PtGeSe4 (space group C2/m)
functional: r²SCAN and r²SCAN+rVV10
high-frequency dielectric constant: 13.4
ionic contribution to the dielectric constant: 4.57
optical index n: 3.66
linear birefringence: 0.606
normal-incidence reflectivity from ε∞: 0.326
electronic polarizability αe: 25.7 Å³ per formula unit

Cr3B7O13Br (space group F-43c, No. 219), at T = 600 K
functional: r²SCAN+U
3rd-order/2nd-order force ratio in percent for thermal displacements with classical statistics: 14
percent of heat-carrying phonon scattering due to four-phonon processes: 12
coherence contribution to lattice thermal conductivity in percent: 39

niobium dioxide (space group C2/m, No. 12), at T = 300 K
functional: r2SCAN
50% thermal conductivity accumulation frequency: 69 cm^-1
90% thermal conductivity accumulation frequency: 215 cm^-1

PbNb2O6 (space group R3)
functional: r2SCAN
spontaneous polarization: 0.6 μC/cm2
barrier height for polarisation switching, upper bound: 0.0 meV atom⁻¹
upper limit on the depth of the polar energy well: 0.0 meV atom⁻¹
energy of the nonpolar reference structure relative to the polar phase: 0.0 meV atom⁻¹

ε-tricopper antimonide
functional: r2SCAN
average vibrational frequency of the copper atoms: 121 cm^-1
average vibrational frequency of the antimony atoms: 113 cm^-1

rocksalt erbium arsenide
functional: r2SCAN
ΔHf: -1.8 eV atom⁻¹
measured: formation enthalpy -75.6 kcal/mol (NaCl structure)

BaNiAtO6 (space group C2, No. 5)
functional: r²SCAN+U
F_vib(50 K): 62 meV atom⁻¹
F_vib(100 K): 60 meV atom⁻¹
F_vib(200 K): 49 meV atom⁻¹
F_vib(298 K): 30 meV atom⁻¹
F_vib(600 K): -65 meV atom⁻¹
F_vib(1000 K): -247 meV atom⁻¹

AlVMoO6 (space group P4_2nm, No. 102)
functional: r²SCAN+U
average vibrational frequency of the aluminum atoms: 389 cm^-1
average vibrational frequency of the vanadium atoms: 285 cm^-1
average vibrational frequency of the molybdenum atoms: 236 cm^-1
average vibrational frequency of the oxygen atoms: 470 cm^-1

shandite-type Rh3Pb2Se2
functional: PBEsol + spin-orbit coupling
SC gap: 0.14 meV
London magnetic penetration depth: 88 nm
ξ: 350 nm
γ (with electron-phonon mass enhancement): 12 mJ/(K² mol of formula units)
sum of the spin-up and spin-down DOS at the Fermi energy: 0.47 per eV per atom
plasma energy ħω_p: 2.8 eV

YNbO2(TeO3)2 (space group Cmce, No. 64)
functional: r2SCAN
remark: has imaginary modes; without LO-TO splitting
highest optical phonon frequency at Γ: 939 cm^-1

AgPdRhO4 (space group Imma, No. 74), at T = 600 K
functional: r2SCAN
median phonon mean free path for heat conduction: 5.2 nm
median speed of heat-carrying phonons: 2.2 km s⁻¹
median lifetime of the phonons responsible for heat conduction: 2.2 ps

Nb4O5 (space group P42/nmc)
functional: r2SCAN
elastic compliance sum S11 + S12 at 0 K: 2.43 1/TPa
0 K compliance matrix element S13: -1.02 1/TPa
0 K compliance matrix element S33: 3.34 1/TPa